a (010)-oriented BaS2 surface in #15 (9.4 Å slab) was studied in PET-OMAD-S (machine-learned potential), where its surface energy γ equals 0.6 J/m^2.
Within SevenNet-l3i5 (machine-learned potential), the neutral point defect Cu(i) in Br3Cu2Rb in #63 (supercell size: 24 atoms, reference: pure elements) is found to have an E_f of 0.8 eV.
Within PBEsol, Co substituting for Ni (site 1 of 4) in MgSc3Ni8 in Cm (1 in 24) (remark: doubtful) is found to have a total spin magnetic moment of the cell of 0.473 μB.
The neutral point defect Pd(Mg) in MgPd4Y3 in #123 (supercell size: 32 atoms, reference: pure elements) was studied in r2SCAN, where its E_f equals 0.3 eV.